Computed values

HSE06 gives LaCuZnAsP (space group P3m1, no. 156) a calculated E_gap of 0.50 eV.
r2SCAN predicts that ZrRhCu2 (space group I4/mmm, no. 139) has a calculated E_gap of 0.00 eV.
HSE06 gives Rb2ZrV2O8 (space group P-3) a calculated E_gap of 4.93 eV.
G0W0 with spin-orbit coupling gives tribarium tungstate (Ba3WO6) (space group R-3, no. 148) a calculated E_gap of 4.61 eV.